Relaxed structures from a DFT study of the In vacancy at the P core of the perfect 60° dislocation in InP (F-43m)

They can include metastable forms and reference structures, such as a clean host or a free molecule. Learned potentials proposed many of the starting structures, and made any amorphous part.

The defect in the dipole's cell (In287P288, charge -2, net moment 1 μB), relaxed in r2SCAN:
575
Lattice="19.6787 -20.5315 -0.9592 23.5939 20.5315 0.4259 0 0 16.707" pbc="T T T"
P 25.748 -0.463 -0.315
P 23.927 -3.842 -0.033
In 19.044 -2.971 -0.036
In 26.341 -2.979 -0.034
In 24.03 -16.698 0.147
P 21.71 -7.257 0.137
In 24.115 -6.404 0.11
P 16.702 -3.879 0.063
P 31.58 -3.56 0.093
P 21.552 -17.544 0.185
In 16.818 -16.7 0.249
P 24.156 -14.115 0.216
In 19.355 -13.25 0.25
In 26.602 -13.276 0.229
P 26.647 -10.678 0.207
In 21.783 -9.821 0.203
In 29.077 -9.796 0.239
P 29.09 -7.181 0.158
In 16.9 -6.421 0.207
In 31.518 -6.211 0.203
P 16.962 -14.145 0.317
P 19.384 -10.69 0.255
In 14.623 -9.863 0.367
P 14.547 -7.333 0.366
In 12.058 -3.134 0.432
In 34.217 -2.882 0.395
P 11.474 -0.696 0.352
P 12.238 -10.71 0.494
P 42.191 -0.476 0.549
In 9.806 -6.553 0.585
In 37.501 0.416 0.578
P 7.409 -7.324 0.735
P 9.744 -4.065 0.668
P 35.039 -0.419 0.65
P 38.013 2.94 0.75
In 5.391 -2.932 0.855
In 33.445 4.054 0.937
In 35.854 7.301 0.865
In 1.387 0.448 1.046
In 8.667 0.371 0.994
P 33.44 6.564 0.992
P 6.106 -0.459 1.073
P 31.078 3.213 1.126
In 31.017 10.695 1.088
P 9.234 2.915 1.199
In 28.658 7.363 1.193
P 28.619 9.886 1.206
In 11.784 3.608 1.311
P 11.78 6.266 1.284
P 26.312 6.42 1.315
In 14.184 7.219 1.342
P 14.211 9.835 1.273
P 21.492 9.813 1.344
In 16.647 10.677 1.332
In 23.891 10.693 1.303
P 23.962 13.248 1.33
P 16.731 13.258 1.325
In 26.356 14.16 1.271
In 26.452 3.873 1.377
P 19.119 6.395 1.402
In 21.523 7.253 1.383
In 19.179 14.093 1.356
P 19.417 16.652 1.413
P 26.568 16.702 1.355
In 21.88 17.543 1.406
P 16.858 2.963 1.485
P 24.104 2.961 1.494
In 19.261 3.831 1.502
P 14.961 -0.54 1.63
P 29.309 -0.42 1.718
In 17.288 0.419 1.721
In 24.515 0.427 1.743
P 22.146 -0.459 1.776
In 31.459 0.812 1.839
In 22.657 -2.986 2.032
P 20.274 -3.849 2.072
P 27.675 -3.798 2.089
In 15.5 -3.01 2.143
In 30.121 -2.882 2.118
P 25.371 -7.243 2.209
In 20.484 -6.403 2.219
In 27.794 -6.374 2.227
P 17.956 -17.581 2.326
In 20.379 -16.673 2.273
P 20.534 -14.11 2.332
In 22.955 -13.248 2.297
P 22.995 -10.675 2.291
P 30.279 -10.725 2.341
In 18.191 -9.83 2.346
In 25.415 -9.82 2.282
P 18.104 -7.279 2.296
P 32.731 -7.159 2.314
In 15.81 -13.263 2.412
P 15.815 -10.724 2.438
In 13.363 -6.528 2.48
In 35.205 -6.388 2.45
P 13.234 -4.017 2.48
P 35.401 -3.814 2.49
In 37.922 -2.997 2.545
In 11.041 -9.909 2.599
P 10.999 -7.398 2.646
In 41.056 0.418 2.637
P 38.606 -0.497 2.659
In 6.29 -6.427 2.841
In 8.794 -3.143 2.831
In 34.032 0.648 2.778
In 36.942 3.892 2.849
P 6.389 -3.895 2.949
P 37.015 6.424 2.93
P 34.55 3.136 2.999
In 4.972 0.447 3.146
In 32.254 7.363 3.099
P 9.581 -0.71 3.237
P 2.487 -0.435 3.153
P 5.499 2.986 3.232
In 29.92 4.05 3.226
P 32.216 9.877 3.157
In 8.01 3.782 3.27
P 8.11 6.375 3.3
P 29.859 6.562 3.269
In 13.003 10.747 3.346
In 27.446 10.735 3.305
P 13.132 2.84 3.445
In 10.571 7.179 3.357
In 25.114 7.276 3.406
P 17.862 9.807 3.427
P 25.069 9.827 3.387
In 20.282 10.663 3.432
P 20.368 13.227 3.443
P 27.484 13.27 3.353
In 22.786 14.111 3.424
In 25.446 17.59 3.448
P 27.645 3.005 3.471
In 15.542 3.781 3.539
P 15.448 6.37 3.45
P 22.732 6.392 3.475
In 17.869 7.231 3.479
P 23.021 16.665 3.491
In 13.553 0.265 3.571
P 20.507 2.965 3.612
In 22.89 3.837 3.57
In 20.898 0.424 3.838
In 28.083 0.49 3.77
P 18.52 -0.455 3.863
P 25.751 -0.467 3.859
P 23.927 -3.847 4.143
In 19.049 -2.976 4.146
In 26.34 -2.983 4.143
P 21.707 -7.262 4.313
P 29.09 -7.186 4.331
In 24.114 -6.409 4.286
P 16.707 -3.882 4.25
P 31.58 -3.563 4.267
P 21.53 -17.536 4.366
In 16.819 -16.698 4.423
In 23.988 -16.661 4.354
P 24.143 -14.091 4.395
In 19.353 -13.253 4.426
In 26.588 -13.255 4.412
P 19.379 -10.692 4.431
P 26.643 -10.666 4.382
In 21.781 -9.827 4.379
In 29.079 -9.801 4.412
In 16.906 -6.426 4.389
In 31.518 -6.215 4.377
P 16.958 -14.142 4.493
In 14.635 -9.903 4.543
P 14.569 -7.378 4.539
P 11.42 -0.688 4.476
In 12.06 -3.139 4.566
In 34.218 -2.881 4.569
P 12.25 -10.749 4.655
P 42.166 -0.476 4.727
In 37.503 0.42 4.749
In 9.818 -6.64 4.765
P 35.04 -0.417 4.823
P 7.403 -7.347 4.91
P 9.79 -4.151 4.891
P 38.012 2.947 4.926
In 5.35 -2.941 5.05
In 35.859 7.267 5.034
In 33.443 4.042 5.112
In 1.343 0.46 5.235
P 33.439 6.55 5.167
P 6.041 -0.457 5.284
In 8.573 0.359 5.292
P 31.078 3.198 5.301
In 31.014 10.669 5.264
P 9.203 2.879 5.399
In 28.654 7.352 5.369
P 28.612 9.875 5.382
In 11.77 3.58 5.5
P 11.77 6.237 5.471
P 26.307 6.413 5.49
In 14.18 7.2 5.522
P 14.205 9.819 5.451
P 21.481 9.803 5.521
In 16.642 10.666 5.51
In 23.879 10.685 5.48
P 16.727 13.25 5.502
P 23.948 13.241 5.508
In 19.175 14.088 5.534
In 26.342 14.15 5.452
P 26.536 16.698 5.536
In 26.45 3.866 5.553
P 19.104 6.377 5.579
In 21.51 7.241 5.559
P 19.411 16.648 5.591
In 21.872 17.54 5.587
P 16.833 2.944 5.668
P 24.103 2.955 5.668
In 19.246 3.811 5.681
P 14.822 -0.55 5.867
P 22.153 -0.467 5.948
P 29.31 -0.426 5.895
In 17.2 0.392 5.905
In 24.519 0.422 5.916
In 31.461 0.803 6.035
In 22.658 -2.994 6.21
P 20.274 -3.855 6.254
P 27.675 -3.802 6.264
In 15.51 -3.006 6.327
In 30.122 -2.886 6.294
P 25.37 -7.244 6.385
In 20.485 -6.409 6.399
In 27.794 -6.377 6.402
P 17.952 -17.578 6.505
In 20.374 -16.669 6.466
P 20.531 -14.107 6.512
In 22.952 -13.245 6.492
P 22.993 -10.674 6.471
P 30.276 -10.724 6.516
In 18.189 -9.836 6.526
In 25.414 -9.82 6.465
P 18.105 -7.285 6.479
P 32.729 -7.161 6.489
In 15.808 -13.267 6.597
P 15.812 -10.727 6.632
In 13.375 -6.582 6.637
In 35.203 -6.389 6.626
P 13.258 -4.064 6.59
P 35.398 -3.815 6.665
In 37.917 -2.996 6.722
In 11.055 -9.988 6.766
P 11.026 -7.488 6.803
P 38.597 -0.496 6.834
In 41.044 0.422 6.821
In 6.273 -6.472 7.018
In 8.725 -3.26 7.004
In 34.04 0.647 6.957
In 36.942 3.895 7.031
P 6.324 -3.938 7.13
P 37.011 6.427 7.12
P 34.55 3.136 7.179
P 2.442 -0.428 7.334
In 4.899 0.48 7.347
In 32.249 7.342 7.274
P 32.213 9.854 7.333
P 5.476 3.004 7.414
In 29.919 4.038 7.4
P 29.853 6.549 7.444
P 9.356 -0.805 7.509
In 7.98 3.81 7.471
P 8.101 6.394 7.472
In 10.566 7.183 7.541
In 13.002 10.747 7.523
In 27.434 10.719 7.48
P 27.465 13.253 7.531
P 27.643 2.998 7.647
P 15.435 6.352 7.634
P 22.728 6.386 7.649
In 25.109 7.268 7.58
P 17.856 9.797 7.605
P 25.059 9.818 7.562
In 20.278 10.657 7.61
P 20.363 13.222 7.621
In 22.781 14.107 7.605
In 25.436 17.588 7.642
P 13.091 2.826 7.667
In 15.534 3.763 7.732
In 22.89 3.832 7.744
In 17.862 7.219 7.658
P 23.013 16.662 7.673
P 20.508 2.96 7.786
In 13.57 0.299 7.942
In 28.082 0.484 7.947
P 18.521 -0.463 8.011
P 25.751 -0.471 8.035
In 20.9 0.418 7.998
P 23.929 -3.849 8.321
In 19.046 -2.981 8.326
In 26.343 -2.987 8.319
P 16.701 -3.886 8.432
P 31.58 -3.561 8.444
P 21.536 -17.535 8.55
P 21.71 -7.263 8.492
P 29.089 -7.182 8.506
In 24.116 -6.41 8.464
In 16.817 -16.7 8.606
In 24.007 -16.678 8.583
P 24.148 -14.101 8.581
In 19.353 -13.254 8.61
In 26.593 -13.264 8.614
P 19.381 -10.694 8.611
P 26.644 -10.67 8.56
In 21.782 -9.827 8.56
In 29.076 -9.795 8.589
In 16.9 -6.432 8.568
In 31.518 -6.212 8.553
P 11.264 -0.94 8.608
P 16.959 -14.145 8.676
In 14.624 -9.887 8.733
P 14.552 -7.357 8.74
In 12.062 -3.403 8.694
In 34.218 -2.881 8.746
P 12.239 -10.733 8.869
In 9.82 -6.812 8.92
P 42.156 -0.475 8.906
In 37.504 0.419 8.931
P 9.781 -4.341 8.977
P 35.042 -0.419 9.004
P 7.382 -7.392 9.084
P 38.011 2.945 9.106
In 35.856 7.28 9.23
In 5.363 -2.942 9.256
In 33.444 4.045 9.293
P 33.439 6.555 9.35
In 1.332 0.466 9.438
In 30.996 10.63 9.44
P 5.933 -0.419 9.482
In 8.356 0.487 9.535
P 31.077 3.203 9.482
In 28.648 7.335 9.545
P 9.165 2.94 9.593
P 14.205 9.826 9.628
P 28.595 9.854 9.556
In 26.346 14.157 9.636
In 11.76 3.619 9.735
In 26.448 3.859 9.73
P 11.761 6.263 9.657
P 26.3 6.405 9.666
In 14.179 7.209 9.708
In 21.519 7.247 9.735
P 21.487 9.808 9.698
In 16.643 10.67 9.687
In 23.886 10.689 9.659
P 23.953 13.244 9.686
P 16.726 13.252 9.678
In 19.174 14.089 9.712
P 26.543 16.704 9.724
P 16.852 2.955 9.848
P 24.1 2.952 9.844
P 19.114 6.386 9.755
P 19.405 16.65 9.767
In 21.864 17.542 9.769
In 19.261 3.822 9.856
P 14.895 -0.535 10.054
P 22.151 -0.468 10.116
P 29.31 -0.423 10.073
In 17.261 0.408 10.064
In 24.518 0.419 10.089
In 31.461 0.806 10.206
P 20.275 -3.856 10.43
P 27.677 -3.8 10.442
In 22.659 -2.993 10.385
In 15.478 -3.029 10.499
In 30.122 -2.883 10.471
In 20.376 -16.674 10.65
P 22.996 -10.674 10.65
In 25.418 -9.82 10.643
P 25.373 -7.244 10.563
In 20.485 -6.409 10.575
In 27.795 -6.375 10.579
P 17.952 -17.58 10.685
P 20.535 -14.11 10.691
In 22.957 -13.245 10.673
P 30.279 -10.702 10.691
In 18.19 -9.835 10.704
P 18.105 -7.284 10.655
P 32.732 -7.15 10.666
P 10.232 -0.913 10.657
In 15.808 -13.263 10.775
P 15.812 -10.723 10.811
In 13.357 -6.537 10.845
In 35.206 -6.383 10.803
P 13.207 -4.016 10.845
P 35.399 -3.81 10.843
In 37.918 -2.994 10.902
In 11.045 -9.932 10.985
In 8.902 -3.219 11.048
P 38.6 -0.495 11.016
In 41.047 0.42 11.007
P 11.001 -7.423 11.05
In 34.037 0.646 11.135
In 6.311 -6.402 11.183
In 36.941 3.893 11.211
P 6.453 -3.869 11.295
P 37.013 6.425 11.303
P 34.549 3.136 11.358
P 2.44 -0.43 11.517
In 32.253 7.356 11.457
P 32.214 9.869 11.518
P 5.523 2.976 11.613
In 29.92 4.047 11.58
P 29.857 6.559 11.624
In 4.93 0.434 11.672
P 8.111 6.382 11.66
In 10.559 7.209 11.736
P 25.076 9.831 11.74
In 27.453 10.741 11.657
In 13.005 10.759 11.7
P 27.504 13.277 11.701
P 27.645 3.003 11.825
In 8.07 3.77 11.808
P 15.46 6.392 11.81
P 22.737 6.395 11.827
In 17.881 7.243 11.834
In 25.118 7.28 11.758
P 17.868 9.817 11.781
In 20.288 10.668 11.787
P 20.368 13.231 11.797
In 22.786 14.112 11.784
P 23.01 16.665 11.849
In 25.43 17.596 11.828
P 13.139 2.902 11.852
In 15.554 3.808 11.905
In 22.898 3.84 11.921
P 20.515 2.968 11.964
In 13.592 0.352 12.063
In 28.081 0.489 12.124
P 18.539 -0.454 12.186
P 25.751 -0.468 12.211
In 20.914 0.426 12.172
P 23.929 -3.847 12.497
In 19.042 -2.976 12.496
In 26.342 -2.984 12.496
P 11.306 -0.642 12.507
In 24.117 -6.409 12.641
P 16.697 -3.881 12.601
P 31.581 -3.557 12.622
P 21.542 -17.541 12.728
In 24.017 -16.679 12.735
P 26.647 -10.663 12.74
In 21.784 -9.825 12.737
P 21.711 -7.261 12.669
P 29.091 -7.176 12.686
In 16.901 -6.424 12.743
In 31.519 -6.208 12.732
In 16.817 -16.699 12.783
P 24.157 -14.099 12.757
In 19.355 -13.253 12.785
In 26.605 -13.256 12.783
P 19.384 -10.693 12.787
In 29.079 -9.789 12.769
P 16.96 -14.143 12.852
In 14.627 -9.876 12.911
P 14.555 -7.347 12.92
In 12.038 -3.063 12.928
In 34.218 -2.879 12.925
P 12.246 -10.729 13.052
In 9.802 -6.52 13.127
P 42.164 -0.474 13.092
In 37.503 0.419 13.11
P 35.041 -0.417 13.182
P 7.412 -7.31 13.262
P 9.749 -4.015 13.256
P 38.011 2.944 13.284
In 5.344 -2.879 13.401
In 35.856 7.284 13.408
P 6.26 -0.544 13.549
In 33.444 4.048 13.471
P 33.44 6.558 13.529
In 1.348 0.452 13.626
In 31.022 10.705 13.617
P 9.316 2.687 13.741
P 31.077 3.208 13.66
In 28.661 7.369 13.722
P 28.624 9.893 13.735
P 11.801 6.318 13.824
P 26.315 6.423 13.844
P 14.22 9.857 13.804
In 23.891 10.69 13.835
In 26.355 14.144 13.805
In 11.683 3.675 13.873
In 26.455 3.875 13.907
P 19.121 6.398 13.932
In 14.199 7.246 13.882
In 21.525 7.253 13.913
P 21.492 9.813 13.875
In 16.655 10.688 13.864
P 23.96 13.242 13.86
P 16.734 13.267 13.855
In 19.181 14.097 13.889
P 19.412 16.655 13.947
P 26.56 16.677 13.879
P 16.863 2.976 14.021
P 24.108 2.963 14.022
In 19.268 3.834 14.035
In 21.872 17.544 13.95
P 14.938 -0.513 14.173
In 17.281 0.432 14.239
P 22.157 -0.459 14.294
P 29.307 -0.421 14.251
In 24.523 0.428 14.267
In 31.459 0.808 14.378
P 20.274 -3.849 14.601
P 27.676 -3.797 14.621
In 22.658 -2.987 14.56
In 30.121 -2.881 14.649
P 25.373 -7.242 14.742
In 20.485 -6.403 14.75
In 15.485 -3 14.671
In 20.378 -16.672 14.817
In 22.959 -13.245 14.841
P 22.997 -10.673 14.827
In 25.419 -9.819 14.821
P 18.107 -7.281 14.829
P 32.732 -7.148 14.844
In 27.795 -6.373 14.759
P 17.955 -17.58 14.861
P 20.537 -14.108 14.867
In 15.809 -13.26 14.949
P 30.281 -10.701 14.872
In 18.192 -9.831 14.878
P 15.815 -10.72 14.985
In 13.349 -6.479 15.001
In 35.207 -6.382 14.981
P 13.201 -3.959 14.994
P 35.4 -3.809 15.021
In 11.038 -9.88 15.136
In 37.919 -2.995 15.079
P 10.992 -7.366 15.185
P 38.601 -0.496 15.194
In 41.048 0.42 15.186
In 34.033 0.647 15.312
In 6.319 -6.373 15.373
In 8.793 -2.833 15.361
In 36.941 3.894 15.387
P 6.444 -3.848 15.454
P 34.549 3.136 15.535
P 37.015 6.426 15.478
P 9.803 -0.472 15.615
In 5.089 0.387 15.582
In 32.255 7.375 15.63
P 2.535 -0.441 15.674
P 5.557 2.954 15.746
In 8.108 3.746 15.701
P 32.217 9.89 15.689
In 29.921 4.057 15.756
P 8.123 6.366 15.823
P 29.86 6.571 15.799
In 27.459 10.753 15.836
In 10.566 7.207 15.889
In 25.123 7.286 15.936
P 25.083 9.837 15.917
In 13.006 10.762 15.878
P 27.513 13.288 15.883
P 13.135 2.866 15.959
P 27.646 3.01 16.002
P 15.46 6.384 15.983
P 22.742 6.4 16.005
In 17.877 7.242 16.012
P 17.869 9.817 15.957
In 20.289 10.67 15.964
P 20.375 13.233 15.973
In 22.794 14.115 15.956
P 23.036 16.667 16.022
In 25.466 17.597 15.978
P 20.519 2.973 16.142
In 15.535 3.792 16.074
In 22.9 3.845 16.099
In 13.58 0.289 16.17
In 28.079 0.494 16.302
P 18.547 -0.447 16.366
In 20.919 0.43 16.353
